Computed values

At the TM level, ScAu₂Zn₂Ga in P-3m1 shows a density of states within about 0.2 eV of the Fermi level of 0.372 states/eV per atom.